{"compound": "2H-WSe2", "system": "N_Se–N_Se, 2H polytype, at the measured lattice, charge 0, Cs symmetry, local vibrational mode: the 3rd highest of 8, shared by the defect's N and N", "method": "DFT (r2SCAN)", "¹⁴N → ¹⁵N isotope shift of the harmonic frequency with both defect N atoms substituted [1/cm]": -19.2}
{"compound": "A-La2O3", "system": "N_O–Si_La, charge 0, at a 4-fold site of O, C1 but nearly Cs symmetry, local vibrational mode: the 4th highest of 5, mainly a stretch of O-Si", "method": "DFT (r2SCAN)", "remark": "its lab check passed, but had no case like this", "isotopic shift Δν in the harmonic approximation (³⁰Si relative to ²⁸Si at the Si atom of the defect) [1/cm]": -9.8, "isotopic shift in harmonic frequency on replacing the defect's ¹⁴N with ¹⁵N [1/cm]": -0.6, "harmonic wavenumber shift Δν for ¹⁸O-for-¹⁶O substitution at one oxygen atom 1.70 Å from the defect's silicon [1/cm]": -18.5}
{"compound": "beta-Ga2O3", "space_group": "C2/m", "system": "Be_Ga–Ca_Ga, charge 0, at a 6-fold site of Ga and a 4-fold site of Ga, C1 symmetry, local vibrational mode: the highest of 2", "method": "DFT (r2SCAN)", "remark": "its lab check passed, but had no case like this", "harmonic wavenumber shift Δν for ¹⁸O-for-¹⁶O substitution at one oxygen atom 1.56 Å from the defect's beryllium [1/cm]": -8.9}
{"compound": "quartz-type GeO2", "system": "point defect Si_Ge, charge 0, C2 symmetry, local vibrational mode: the 3rd highest of 10", "method": "DFT (r2SCAN)", "remark": "its lab check passed, but had no case like this; may lie within the host's longitudinal optical band", "isotopic shift Δν in the harmonic approximation (³⁰Si relative to ²⁸Si at the Si atom of the defect) [1/cm]": -7.0}
{"compound": "3C-SiC", "system": "Al_Si–C_Si, 3C polytype, charge -1, Cs symmetry, local vibrational mode: the 2nd highest of 4, mostly of atoms other than the defect's C, in a phonon gap", "method": "DFT (r2SCAN)", "remark": "its lab check passed, but had no case like this", "harmonic isotope shift ν(¹³C) − ν(¹²C) for substitution of the defect C atom [1/cm]": -1.7, "harmonic isotopic shift Δν relative to ¹²C on ¹³C labeling of a single site 1.68 Å from the C of the defect [1/cm]": -7.6}
{"compound": "MgO", "space_group": "Fm-3m", "system": "B on Mg's site next to B on Mg's site, charge +2, Ci symmetry, local vibrational mode: the 4th highest of 8, shared by the defect's B and B", "method": "DFT (r2SCAN)", "remark": "its lab check passed, but had no case like this", "vibrational isotope shift Δν in the harmonic approximation with both B atoms of the complex changed from ¹¹B to ¹⁰B [1/cm]": 40.2}
{"compound": "α-CaF2", "system": "F_i–H_i, charge 0, C3v symmetry, local vibrational mode: the highest of 4, mainly a stretch of F-H", "method": "DFT (r2SCAN)", "remark": "rough, as the stretch pulls hard on its neighbours", "change in harmonic wavenumber upon deuteration at the defect's H site [1/cm]": -707.9, "ratio of harmonic wavenumbers before and after replacing the H atom in the defect with deuterium": 1.370}
{"compound": "wurtzite GaN", "space_group": "P63mc", "system": "B on Ga's site next to interstitial Be, charge +2, Cs symmetry, local vibrational mode: the 10th highest of 13, in a phonon gap", "method": "DFT (r2SCAN)", "remark": "its lab check passed, but had no case like this", "harmonic vibrational frequency shift on substituting ¹⁰B for the defect's ¹¹B [1/cm]": 1.1}